First-principles data

DFT-LDA predicts that monoclinic NiAlF6 (C2/m) (remark: doubtful: it includes the strain energy of another functional's geometry) has an E_form of -2.67 eV/atom.